[strained cells' levels (r²SCAN, without spin-orbit coupling)] Cd2Sn2SbP3 (C2): electron deformation potential = 5.5 eV
[strained cells' levels (r²SCAN, without spin-orbit coupling)] tetragonal As4 Hg1 Mg1 Si2 (I-4): electron deformation potential = 5.8 eV
[strained cells' levels (r²SCAN, without spin-orbit coupling)] orthorhombic Ag1 As2 (Pca2_1): electron deformation potential = 2.1 eV
[strained cells' levels (r²SCAN, without spin-orbit coupling)] rhombohedral Ni1 O3 Zn1 (R-3), temperature: 600, bands: hse06, carriers: electrons, doping: 21: electron deformation potential = 3.1 eV
[strained cells' levels (r²SCAN, without spin-orbit coupling)] RbZr2N3 (P-3m1), temperature: 300, bands: hse06, carriers: electrons, doping: 19: electron deformation potential = 3.4 eV
[strained cells' levels (r²SCAN, without spin-orbit coupling)] orthorhombic In1 K1 Sb4 (Pnma), temperature: 600, bands: hse06, carriers: electrons, doping: 19: electron deformation potential = 3.7 eV
[strained cells' levels (r²SCAN, without spin-orbit coupling)] cubic Bi1 La1 Ni1 (F-43m), temperature: 900, bands: hse06, carriers: electrons, doping: 19: electron deformation potential = 0.9 eV
[strained cells' levels (r²SCAN, without spin-orbit coupling)] trigonal Ba1 Cu2 Ge1 Te4 (P3_121), temperature: 600, bands: hse06, carriers: electrons, doping: 19: electron deformation potential = 2.0 eV
[strained cells' levels (r²SCAN, without spin-orbit coupling)] NaSiB3 (Pnma), temperature: 300, bands: hse06, carriers: electrons, doping: 19: electron deformation potential = 2.1 eV
[strained cells' levels (r²SCAN, without spin-orbit coupling)] monoclinic Ga1 In1 Se2 Te3 (Cm), temperature: 300, bands: hse06, carriers: electrons, doping: 19: electron deformation potential = 2.4 eV
[strained cells' levels (r²SCAN, without spin-orbit coupling)] orthorhombic Hg2 Mg1 S3 (Imm2): electron deformation potential = 3.6 eV
[strained cells' levels (r²SCAN, without spin-orbit coupling)] pyrite-type CdSe2 (Pa-3): electron deformation potential = 2.5 eV